DFT results

We ran hybrid DFT (HSE06) on a zinc-on-carbon substitution in 4H-silicon carbide (4H phase, h site of the C sublattice, +1 charge state, spin moment 3 μB) (remark: its small supercell probably lowers the symmetry; from a small supercell, whose images affect the defect strongly) and found that its Zn–Si interatomic distance (3 closest Si neighbours) is 2.19 Å, its harmonic zinc–silicon stretch constant for the 3 closest silicon atoms is 11.8 eV/Å², its interatomic distance r(Zn–Si) to the 4th closest Si atom is 2.20 Å and its Zn–Si stretching force constant for the 4th nearest Si atom is 10.9 eV/Å².